Formula & Symmetry & Method & Remark & Net magnetic moment [μB/atom] \\
\hline
cesium bismuth hafnium oxide (CsBiHf2O6) & Pmc21 & DFT (PBEsol) & - & 0.00 \\
strontium plutonium fluoride (SrPuF6) & Fm-3m & DFT (r2SCAN) & the magnetic order is undecided & 0.50 \\